| Compound | Theory | Remark | Formation energy E_f with respect to gaseous CH4, H2O and H2 [eV] |
|---|---|---|---|
| Mo(111) with adsorbed cyclo-C(CCH)CHCH(O)CHCHCH | RPBE//rev-vdW-DF2 | the same calculation in rev-vdW-DF2 missed its lab check | 9.76 |